First-principles data

DFT (PBEsol) predicts that Al (Fm3̄m, #225) (tensile loading in the [110] direction, uniaxial stress state) (remark: the same calculation in r2SCAN missed its lab check) has an ideal tensile strength (first peak of the true stress) of 4.98 GPa.
r2SCAN meta-GGA predicts that a perfect crystal of fcc Ir (pulled normal to (113) at 0 K with the lateral lattice held and no shear, in its smallest cell, which allows no slip) (remark: not checked against measurements) has an ideal tensile strength (the highest normal stress) of 51.9 GPa.
r2SCAN meta-GGA predicts that LiTaO3 (R3c) (LiNbO3-type structure, in tension along [2-1-13], other stresses relaxed) (remark: this method missed its lab check) has an ideal tensile strength (first peak of the true stress) of 13.7 GPa and a ratio of the ideal strength to the Young's modulus of 0.056.
r2SCAN meta-GGA gives a perfect crystal of fcc Cu (pulled normal to (113) at 0 K with the lateral lattice held and no shear, in its smallest cell, which allows no slip) (remark: not checked against measurements) an ideal tensile strength (the highest normal stress) of 23.1 GPa.
r2SCAN meta-GGA gives Ru (P63/mmc) (in tension along [10-10], other stresses relaxed) (remark: this method missed its lab check) an ideal tensile strength (first peak of the true stress) of 40.5 GPa and a ratio of the ideal strength to the Young's modulus of 0.079.
DFT (PBEsol) gives MgO (Fm3̄m, #225) (tensile loading in the [110] direction, uniaxial stress state) (remark: the same calculation in r2SCAN missed its lab check; in r2SCAN an instability sets in before the peak) an ideal tensile strength (first peak of the true stress) of 32.6 GPa.
HSE06 on r2SCAN geometries gives InP (F4̄3m, #216) (tensile loading in the [210] direction, uniaxial stress state) (remark: the same calculation in r2SCAN missed its lab check; a rough estimate, from a coarse k-mesh) an ideal tensile strength (estimated at r2SCAN's peak strain) of 14.7 GPa.
HSE06 on r2SCAN geometries predicts that an ordered alloy with sulfur at a site fraction x = 1/8 on the arsenic sublattice of GaAs (F4̄3m, #216) (charge-neutral Ga₈As₇S cell with F4̄3m symmetry, under [111] uniaxial tensile stress, remaining stresses zero) (remark: not checked against measurements; a rough estimate, from a coarse k-mesh; earlier instabilities weren't tested) has an ideal tensile strength (estimated at r2SCAN's peak strain) of 8.86 GPa.
DFT (PBEsol) gives GaN (P6₃mc, #186) (wurtzite phase, tensile loading in the [21̄1̄0] direction under 8 GPa constant confining pressure, remaining stresses relaxed, stress and strain measured from the hydrostatically compressed state) (remark: not checked against measurements) an ideal tensile strength (first peak of the true stress) of 36.2 GPa and an engineering tensile strain at the peak stress of 21.3 %.
RPBE predicts that Ge (Fd3̄m, #227) (tensile loading in the [210] direction, uniaxial stress state) (remark: the same calculation in r2SCAN missed its lab check) has an ideal tensile strength (first peak of the true stress) of 11.0 GPa.
r2SCAN meta-GGA gives an ordered alloy with Y on 1 of 8 Al sites in AlN (P63mc) (wurtzite structure, neutral Al7YN8 cell of symmetry P3m1, in tension along [0001], other stresses relaxed) (remark: not checked against measurements; earlier instabilities weren't tested) an ideal tensile strength (first peak of the true stress) of 30.1 GPa, an engineering tensile strain at the peak stress of 12.5 % and a change in the ideal tensile strength from the pure host's of -29.5 %.
HSE06 on r2SCAN geometries gives BaTiO₃ (P4mm, #99) (tetragonal perovskite structure, in tension along [110], other stresses relaxed) (remark: the same calculation in r2SCAN missed its lab check; in r2SCAN the structure is unstable, or nearly so, even before it's strained; another distortion may set in much earlier; earlier instabilities weren't tested) an ideal tensile strength (estimated at r2SCAN's peak strain) of 54.8 GPa.
DFT (PBEsol) predicts that NiAl (Pm3̄m, #221) (tensile loading in the [211] direction, uniaxial stress state) (remark: the same calculation in r2SCAN missed its lab check) has an ideal tensile strength (first peak of the true stress) of 16.3 GPa.
DFT (PBEsol) gives Ga₂O₃ (C2/m, #12) (isostructural with β-Ga2O3, a > c > b, 104° between a and c, [101̄] tensile strain under uniaxial stress conditions) (remark: the same calculation in r2SCAN missed its lab check; in r2SCAN an instability sets in before the peak) an ideal tensile strength (first peak of the true stress) of 14.3 GPa.
RPBE predicts that Mo (Im3̄m, #229) (uniaxial tension along [111] superimposed on a constant hydrostatic tensile stress of 2 GPa, other stress components relaxed, stress and strain relative to the hydrostatic state) (remark: not checked against measurements; in r2SCAN an instability sets in before the peak) has an ideal tensile strength (first peak of the true stress) of 27.9 GPa and an engineering tensile strain at the peak stress of 22.5 %.
HSE06 on r2SCAN geometries gives GeTe (R3m, #160) (polar rhombohedral structure, in tension along [0001], other stresses relaxed) (remark: the same calculation in r2SCAN missed its lab check; a rough estimate, from a coarse k-mesh; the functionals may not fail in the same way) an ideal tensile strength (estimated at r2SCAN's peak strain) of 1.50 GPa.
r2SCAN meta-GGA predicts that Rh (Fm3̄m, #225) (tensile loading in the [110] direction, uniaxial stress state) (remark: this method missed its lab check) has an ideal tensile strength (first peak of the true stress) of 19.8 GPa and a ratio of the ideal strength to the Young's modulus of 0.046.
DFT (PBEsol) predicts that WSi₂ (I4/mmm, #139) (C11b phase, tensile loading in the [001] direction with the other stresses relaxed, hydrostatic pressure fixed at 4 GPa, stress and strain measured from the hydrostatically loaded state) (remark: not checked against measurements; in r2SCAN an instability sets in before the peak) has an ideal tensile strength (first peak of the true stress) of 40.1 GPa and an engineering tensile strain at the peak stress of 17.5 %.
r2SCAN meta-GGA predicts that Si (Fd3̄m, #227) (tensile loading in the [221] direction, uniaxial stress state) (remark: this method missed its lab check) has an ideal tensile strength (first peak of the true stress) of 22.2 GPa and a ratio of the ideal strength to the Young's modulus of 0.121.
DFT (PBEsol) gives Nb (Im3̄m, #229) (tensile loading in the [100] direction, uniaxial stress state) (remark: the same calculation in r2SCAN missed its lab check; in r2SCAN an instability sets in before the peak) an ideal tensile strength (first peak of the true stress) of 19.2 GPa.
r2SCAN meta-GGA gives interstitial P at the Σ7 (321)[-111] symmetric tilt grain boundary in bcc W (one P atom per 0.38 nm² of boundary, pulled along its normal at 0 K with the lateral lattice held, 60-site bicrystal 5.5 Å across at its narrowest with boundaries 13 Å apart) (remark: not checked against measurements; usually a few % past an instability) an ideal tensile strength (the highest normal stress) of 30.5 GPa.
DFT (PBEsol) gives Ta (Im3̄m, #229) (constant hydrostatic P = 4 GPa, tension ∥ [111], other σ_ij relaxed, σ and ε referenced to the state under P alone) (remark: not checked against measurements; in r2SCAN an instability sets in before the peak) an ideal tensile strength (first peak of the true stress) of 32.5 GPa and an engineering tensile strain at the peak stress of 35 %.
DFT (PBEsol) gives C (Fd3̄m, #227) (tensile loading in the [110] direction, uniaxial stress state) (remark: the same calculation in r2SCAN missed its lab check; in r2SCAN an instability sets in before the peak) an ideal tensile strength (first peak of the true stress) of 120.9 GPa.
RPBE gives MoSi₂ (I4/mmm, #139) (C11b crystal, stretched in the [101] direction, cell otherwise free to relax) (remark: the same calculation in r2SCAN missed its lab check; in r2SCAN an instability sets in before the peak) an ideal tensile strength (first peak of the true stress) of 33.1 GPa.
DFT (PBEsol) gives TaN (Fm-3m) (in tension along [100], other stresses relaxed) (remark: the same calculation in r2SCAN missed its lab check; in r2SCAN the structure is unstable, or nearly so, even before it's strained; earlier instabilities weren't tested) an ideal tensile strength (first peak of the true stress) of 29.1 GPa.
RPBE gives La₂O₃ (P3̄m1, #164) (A-type structure, in tension along [0001], other stresses relaxed) (remark: the same calculation in r2SCAN missed its lab check) an ideal tensile strength (first peak of the true stress) of 7.17 GPa.
HSE06 on r2SCAN geometries gives Si3N4 (P63/m) (β-Si3N4-type structure, in tension along [10-10], other stresses relaxed) (remark: the same calculation in r2SCAN missed its lab check) an ideal tensile strength (estimated at r2SCAN's peak strain) of 64.5 GPa.
DFT (PBEsol) gives TiN (Fm-3m) (under a constant hydrostatic pressure of 4 GPa, in tension along [100], other stresses relaxed, stress and strain counted from the hydrostatic state) (remark: not checked against measurements; in r2SCAN an instability sets in before the peak) an ideal tensile strength (first peak of the true stress) of 38.8 GPa and an engineering tensile strain at the peak stress of 15 %.
DFT (PBEsol) gives Al₂O₃ (R3̄c, #167) (α-Al2O3 structure type, tensile axis ∥ [101̄0], other σ_ij = 0) (remark: the same calculation in r2SCAN missed its lab check) an ideal tensile strength (first peak of the true stress) of 28.5 GPa.
r2SCAN meta-GGA gives InAs (F4̄3m, #216) (tensile loading in the [110] direction, uniaxial stress state) (remark: this method missed its lab check) an ideal tensile strength (first peak of the true stress) of 9.32 GPa and a ratio of the ideal strength to the Young's modulus of 0.120.
r2SCAN meta-GGA predicts that HfO2 (P21/c) (baddeleyite structure, axes a < b < c, β = 100°, in tension along [10-1], other stresses relaxed) (remark: this method missed its lab check; the functionals may not fail in the same way) has an ideal tensile strength (first peak of the true stress) of 17.4 GPa and a ratio of the ideal strength to the Young's modulus of 0.107.
r2SCAN meta-GGA predicts that RuAl (Pm3̄m, #221) (tensile loading in the [110] direction, uniaxial stress state) (remark: this method missed its lab check; run without spin, though a magnetic state lies lower at the highest stress; in r2SCAN an instability sets in before the peak) has an ideal tensile strength (first peak of the true stress) of 38.9 GPa and a ratio of the ideal strength to the Young's modulus of 0.127.